Simulation summary

Formula, Case, Method, Remark, Stable charge q for EV ≤ EF ≤ EC of Si [e]
an O vacancy near the interface of SiO2 on Si(111), "5.6 Å into the amorphous SiO2 from interface 2, at a site bonded to 2 Si", r2SCAN meta-GGA, one site in one model; shallow levels aren't counted, 0.00
O vacancy near the interface of HfO2/SiO2 on Si(001), "in amorphous HfO2, 3.5 Å from the first SiO2/HfO2 interface (interface 2), site coordinated by 3 Hf", r2SCAN meta-GGA, one site in one model; shallow levels aren't counted; the defect moves or rebonds away from this site; a lower structure may be missing, 2
a Si dangling bond (backed by three Si) with added F near the interface of HfO2 on Si(001), "0.6 Å into the Si from interface 1, the upper (001) face of Si against HfO2", HSE06 hybrid DFT, one site in one model; shallow levels aren't counted; a lower structure may be missing, 0.00
Si3N4/Si(001) interface with a nearby nitrogen vacancy, "3-coordinated site (all Si) in amorphous Si3N4, 3.3 Å away from interface 2", TASK, one site in one model; shallow levels aren't counted, -1
complex of added H and an N dangling bond (two Si nearest neighbors) in the vicinity of the Si4O5N2/Si(001) interface, "3.7 Å deep in a-Si4O5N2, measured from interface 2", r2SCAN meta-GGA, one site in one model; shallow levels aren't counted; a lower structure may be missing, 0.00
O vacancy near the interface of Hf0.5Zr0.5O2/SiO2 on Si(001), "0.4 Å into the amorphous SiO2 from interface 3, the second interface of SiO2 with Hf0.5Zr0.5O2, at a site bonded to 1 Hf + 1 Si + 1 Zr", r2SCAN meta-GGA, one site in one model; shallow levels aren't counted, 0.00
Si dangling bond (backed by three Si) with added OH near the interface of Al2O3 on Si(001), 0.9 Å into the silicon from its upper (001) interface with Al2O3 (interface 1), HISS, one site in one model; shallow levels aren't counted; a lower structure may be missing; the passivant also bonds to other atoms, 0.00